First-principles data

r2SCAN meta-GGA predicts that CoTaO4 in I41md has a calculated density of 8.22 g/cm^3, an E_hull (compound itself excluded from the hull) of 65 meV atom⁻¹ and an atomization energy per atom of 6.30 eV/atom. r2SCAN+rVV10 gives the neutral point defect Vac_Ag in LiAg2VS4 in I-4 a ΔM_tot per vacancy of 0.00 μ_B. r2SCAN meta-GGA predicts that FeCo2B in Pnma has a net magnetization of 1.4 μB per atom. HSE06+D3 gives MgCd2ZnTe4 in I-4 a calculated E_g^dir of 2.28 eV, a calculated band gap with SOC of 1.98 eV, a calculated density of 5.44 g/cm^3 and an E_hull (compound itself excluded from the hull) of 22 meV atom⁻¹. r2SCAN+rVV10 gives Bi2MgTe4 in C2/m a calculated density of 6.81 g/cm^3, an E_hull (compound itself excluded from the hull) of 22 meV atom⁻¹ and an atomization energy per atom of 2.88 eV/atom. r2SCAN meta-GGA gives SnSi2O5 in P21/c an average volume per atom of 16 Å³ per atom. r2SCAN meta-GGA predicts that VNiPt2 in Pmmn has a calculated density of 15.50 g/cm^3, an E_hull (compound itself excluded from the hull) of -35 meV atom⁻¹, an atomization energy per atom of 5.67 eV/atom and a total density of states (TDOS) at E_F of 0.63 per eV per atom. r2SCAN meta-GGA predicts that PbHfO3(01-12) in R3c has an E_surf of 1.1 J m⁻². r2SCAN+U gives Hg2Ti3Ta2O13(100) in C2/c an E_surf of 0.4 J m⁻². HSE06 hybrid DFT predicts that CuAlP4 in P41 has a calculated E_g of 1.6 eV. r2SCAN meta-GGA predicts that the neutral point defect V_N in TiSnBO3N in P3 has a ΔM_tot per vacancy of 1 μ_B. r2SCAN+rVV10 predicts that the neutral point defect V_Cu in Rb2CuNbTe4 in Fddd (at the Cu-rich extreme) has a ΔE_f of 1.1 eV.